DFT results

polar o-HfO2 co-doped on the cation sublattice with Sc (9.38%) and V (9.38%), stress-free, one quasi-random Hf26Sc3V3O64 cell, single domain, axis 1 the long one and 3 along the polarization as counted from fluorite by hybrid DFT (HSE06) (remark: not checked against measurements) => elastic constant C11 287 GPa, elastic constant C22 361 GPa, elastic constant C33 373 GPa, elastic constant C23 122 GPa, elastic constant C13 73 GPa, elastic constant C12 104 GPa
ZnO (wurtzite), Cd content 8.33% of cation sites, (0001) film at +1% biaxial strain, one quasi-random Zn44Cd4O48 cell, single domain by r2SCAN+rVV10 (remark: not checked against measurements) => elastic constant C11 201 GPa, elastic constant C12 127 GPa, elastic constant C13 113 GPa, elastic constant C33 189 GPa, elastic constant C44 36 GPa